Q: What does HSE06 ΔSCF on r²SCAN+rVV10 geometries give for a surface Ti atom (bonded to 4 O, and to O of the adsorbate; 1.5 Å below the adsorbate-free surface's top heavy atom) beside the adsorbed product of the step OH* + tBuOH → OtBu* + H2O on hydroxyl-covered anatase TiO$_{2}$(001) with a terminal OH density of 4.7 × 10¹⁴ cm⁻² (adsorption density 0.78 nm⁻²) (remark: the real surface's full reconstruction is left out; its calibration, in a metal, may not carry over; the product may have lower forms; less sure for a transition metal in a compound)?
A: The core-level Ti 2p3/2 binding energy (from the vacuum level of the adsorbate-free surface, calibrated to one measured line) is 463.36 eV.

Task: estimate the PBEsol ΔSCF on r²SCAN+rVV10 geometries result for a surface Ti atom (bonded to 5 N, and to W of the adsorbate; level with the adsorbate-free surface's top heavy atom) beside the adsorbed product of the step W(CO)6 → W(CO)5* + CO* on clean TiN(100) surface (adsorption density 0.86 nm⁻²) (remark: its lab check passed, but had no case like this; the program warned about the relaxation's electronic state; its calibration, in a metal, may not carry over; the product may have lower forms).
Answer: core-level Ti 2p3/2 binding energy (from the Fermi level, calibrated to one measured line) 454.96 eV